Computed values

crystal  space group  system  method  lowest ω_opt(Γ) (< 0 if imaginary) [cm-1]
InGa4AlSb6  P3m1  -4.5% uniaxial strain along [11-20]  MACE-MPA-0 (machine-learned potential)  25.84